Silicon-site scandium next to silicon-site vanadium in 4H-SiC (4H polytype, charge +1, spin 1/2, on the quasi-cubic site of Si and the quasi-cubic site of Si, about C1 symmetry, nucleus: V with 4 C at 1.83 to 1.93 Å, part of the defect, 5.13 Å from the atom with the most spin) was studied in DD-PBE0 on HSE06 geometries (remark: not checked against measurements), where its quadrupole coupling eQVzz/h of ⁵¹V equals 3.85 MHz.